Computed values

When a neutral Al monovacancy (V(Al)) (next to 2 Co) in LaCoAl4 (Pmma) (24-site supercell, all Δμ = 0 relative to the elemental phases) is calculated with RPBE (remark: doubtful: it includes the strain energy of another functional's geometry), the formation energy is 1.95 eV.